First-principles data

| formula | case | theory | remark | energy of removal at the most favourable site found, using surface ligands where any are needed [eV] |
|---|---|---|---|---|
| initially bare rutile GeO2(110), after adsorbing 3.7 HF per nm² | removal of one surface atom as GeF4(g), 1.07 nm² cell | HSE06//r2SCAN+rVV10 | not checked against measurements; an upper bound; sensitive to the slab's thickness | 5.01 |